DFT results

- ZrSnN₂Cl₂, freestanding sheet, +1% equibiaxial in-plane strain: HSE06@PBE calculated direct band gap 2.818 eV
- GaAl2P3 (space group P3m1), -0.8% biaxial strain in the (0001) plane: PET-OMat-S+D3(BJ) (machine-learned potential) volume per atom 20.0 A^3/atom
- Pt2Ag2AlAs (space group P4mm), -1% biaxial strain in the (100) plane: GGA-PBEsol mean density of states in a window of roughly ±0.2 eV centred on EF 0.546 states/eV per atom, total energy per atom referenced to zero strain 1.091 meV/atom, mean in-plane normal stress in the tension-positive convention -1.082 GPa
- Sr2HfZrO6 (space group Amm2): GGA-PBE density ρ 6.237 g/cm³, average nearest-neighbor distance 2.184 Å, a-axis length 8.308 Å, unit-cell parameter b 5.872 Å, lattice constant c 5.904 Å, average distance from the Zr site to its 4 nearest neighbors 2.070 Å